Calculated properties

| Compound | Space group | System | Functional | Remark | Result |
|---|---|---|---|---|---|
| VNbO₄ | P6̄m2 | neutral Nb vacancy (Vac_Nb), simulation box of 24 atoms | rVV10 | - | maximum local spin moment 0.625 μB |
| W₃SnS₄Se₄ | Pm | P incorporated on the S sublattice (PS) (site 1 of 4), 1 out of 8 | r²SCAN+D3(BJ) | - | substitution energy 1.69 eV |
| Sc₇Ge₂Te₂ | Imm2 | neutral Ge self-interstitial (Geᵢ), relative to the pure elements, supercell of 33 atoms | DFT-HSE06 | doubtful: it includes the strain energy of another functional's geometry | formation energy -0.24 eV |
| CoNi₃Cu₆ | C2 | - | EAM (force field) | - | bulk modulus K 131 GPa |
| MgHgPbSiP₄ | I4̄ | - | DFT-PBEsol | - | calculated bandgap energy 0.68 eV |
| ScCo | Pm3̄m | Al incorporated on the Co sublattice (AlCo), 1 out of 16 | DFT-r2SCAN | doubtful: the moment doesn't fit the electron count, so bands are partly filled on this k-mesh | calculated electronic gap between occupied and empty levels 0.000 eV |
| Zr₂GaC | R3m | (112̄0) surface, 9.9 Å thick | DFT-PBEsol | - | surface energy 1.99 J m-2 |
| Ca₂Pd₃Ag | R3̄m | - | PET-OMat-S (machine-learned potential) | - | ΔHf -0.62 eV/atom |
| Sr₂RuH₆ | Fm3̄m | (111) surface, 13.0 Å thick | DFT-PBEsol | - | electron affinity (EA) 1.22 eV |
| Rb₂Ag₂ZrSe₂Te₂ | C2 | Cs incorporated on the Rb sublattice (CsRb), 1 out of 8 | MACE-MPA-0 (machine-learned potential) | - | substitution energy -0.13 eV |
| Ga₅N₂P₂As | Imm2 | - | DFT-HSE06 | - | calculated bandgap energy 1.26 eV |
| VFe₈ | I4/mmm | - | PBEsol+DMFT | - | largest lasting magnetic moment of any d shell in the paramagnetic regime 1.829 μB; largest unscreened (instantaneous) d-shell local moment 2.379 μB |
| CaFeB | P4/nmm | neutral Ca self-interstitial (Caᵢ), simulation box of 24 atoms | DFT-PBEsol | - | density of states within about 0.4 eV of the Fermi energy 0.751 states/eV per atom; spin polarisation near the Fermi level -27.71 %; net magnetic moment of the simulation cell (spin only) 5.15 μB; maximum local spin moment 0.721 μB |
| TiNbGe | P-62m | (10-10) surface, 5.9 Å film | DFT-PBEsol | - | E_vac − EF 4.06 eV |
| NbCoAs | Pnma | (010) surface, 5.6 Å film | DFT-PBEsol | - | surface energy 2.37 J m-2 |
| Ni₆Cu₄Sn₃Bi | Cm | Sb incorporated on the Sn sublattice (SbSn) (8-fold site), 1 out of 9 | DFT-HSE06 | - | substitution energy -0.16 eV |
| LaAgZn₂ | Fm3̄m | - | DFT-r2SCAN | - | a-axis length 6.916 Å; crystallographic density Dx 7.580 g cm⁻³; average nearest-neighbor distance ⟨dNN⟩ 2.995 Å; separation of the closest pair of atoms 2.995 Å |
| LaSe₂ (lanthanum diselenide) | P2₁/c | (001) surface, 16.8 Å thick | DFT-PBEsol | - | electron affinity (EA) 3.90 eV |
| Cs2LiAgBr4 | P4mm | - | MACE-MPA-0 (machine-learned potential) | - | single-crystal elastic constant C11 16.54 GPa; single-crystal elastic constant C12 20.02 GPa; single-crystal elastic constant C13 5.15 GPa; single-crystal elastic constant C33 19.57 GPa; single-crystal elastic constant C44 3.59 GPa |
| Mg₂Pd | I4/mcm | - | PET-OMat-S (machine-learned potential) | - | bulk modulus K 58 GPa |
| Cu₂ZnSiS₃Se | Cm | (010) surface, 14.8 Å thick | r²SCAN+D3(BJ) | - | electron affinity (EA) 3.90 eV |
| Sn2SiGe3 | P1 | neutral Sn vacancy (next to 3 Ge and 1 Sn), 24-atom cell, from the pure elements | BEEF-vdW | doubtful: it includes the strain energy of another functional's geometry | formation energy 1.26 eV |
| CaYAgAl | F4̄3m | - | DFT (LDA) | - | density of states within about 0.4 eV of the Fermi energy 0.619 states/eV per atom |
| La3Au2Ag3 | P-62m | (10-10) surface, 12.9 Å film | DFT-r2SCAN | - | surface energy 1.13 J m-2 |